First-principles data

Calculations on Cd4ZnTe5 (space group R3m) with perturbation theory (r2SCAN) yield an ε∞ used in AMSET of 7.6.
Calculations on Y2SeS2 (space group Immm) with perturbation theory (r2SCAN) yield an ε∞ used in AMSET of 5.7.
Calculations on TlTeI3 (space group P1) with perturbation theory (r2SCAN) yield an ε∞ used in AMSET of 7.3.
Calculations on zinc-blende cadmium selenide with perturbation theory (r2SCAN) yield an ε∞ used in AMSET of 6.5.
Calculations on AgZnGaTe3 (space group C2221) (temperature: 600, bands: hse06, carriers: holes, doping: 19) with perturbation theory (r2SCAN) yield an ε∞ used in AMSET of 9.3.
With perturbation theory (r2SCAN), we obtain for InGa3Se4 (space group P63mc) an ε∞ used in AMSET of 6.5.
Calculations on Sn7GeO16 (space group Immm) with perturbation theory (r2SCAN) yield an ε∞ used in AMSET of 4.1.
Calculations on CaCd2S3 (space group Imm2) with perturbation theory (r2SCAN) yield an ε∞ used in AMSET of 4.6.
With perturbation theory (r2SCAN), we obtain for NaBeAs (space group P63/mmc) (temperature: 900, bands: hse06, carriers: holes, doping: 19) an ε∞ used in AMSET of 7.1.
Calculations on chalcopyrite LiInSe2 (space group I-42d) with perturbation theory (r2SCAN) yield an ε∞ used in AMSET of 5.4.
With perturbation theory (r2SCAN), we obtain for Ag2Ga2Te3S (space group C2) (temperature: 600, bands: hse06, carriers: holes, doping: 19) an ε∞ used in AMSET of 9.0.
With perturbation theory (r2SCAN), we obtain for HgZn2Se3 (space group Cc) an ε∞ used in AMSET of 7.9.
Calculations on barium digermanate (BaGe2O5) (space group Cmce) with perturbation theory (r2SCAN) yield an ε∞ used in AMSET of 3.8.
With perturbation theory (r2SCAN), we obtain for Sc3InS6 (space group C2/c) (temperature: 600, bands: hse06, carriers: holes, doping: 19) an ε∞ used in AMSET of 7.1.
With perturbation theory (r2SCAN), we obtain for Cd2Si2BiAs3 (space group C2) an ε∞ used in AMSET of 14.4.
Calculations on Mg2ZnO3 (space group P-3m1) (temperature: 300, bands: hse06, carriers: electrons, doping: 19) with perturbation theory (r2SCAN) yield an ε∞ used in AMSET of 3.5.